Calculated properties

Within RPBE, diffusion of the Si vacancy along the coincidence interface of C54 TiSi2(001) with N-terminated TiN(111) (matched at 7:19 surface cells, rotated by 4.2°, TiN strained by -3.1% and -3.6%, with a the shortest axis and c the longest) (remark: the same calculation in r2SCAN missed its lab check; an idealized interface) is found to have an energy of the defect at the boundary minus that of the same defect in bulk TiSi2 of -2.82 eV.
Within DFT-PBEsol, diffusion of the Si self-interstitial along the coincidence interface of C54 TiSi2(001) with N-terminated wurtzite AlN(000-1) (4:9 surface cell match, 0.1° rotation, AlN strained by 2.5% and 1.9%, a < b < c setting) (remark: the same calculation in r2SCAN missed its lab check; an idealized interface) is found to have an energy of the defect at the boundary minus that of the same defect in bulk TiSi2 of -2.89 eV.